{"formula": "LiNbO3-type LiTaO3", "case": "iron interstitial (Fe(i))", "xc": "r2SCAN meta-GGA", "remark": "a lower state may be missing; the guest may have taken a host atom's site", "on-site magnetic moment of Fe in the +2 charge state, integrated over the PAW sphere [μ_B]": 3.65, "on-site magnetic moment of Fe in the +1 charge state, integrated over the PAW sphere [μ_B]": 3.23}
{"formula": "MgZn7Se8", "sg": "F-43m", "case": "interstitial Fe, an ordered alloy", "xc": "r2SCAN meta-GGA", "remark": "a lower state may be missing", "on-site magnetic moment of Fe in the +1 charge state, integrated over the PAW sphere [μ_B]": 2.84, "on-site magnetic moment of Fe in the 0 charge state, integrated over the PAW sphere [μ_B]": 2.33}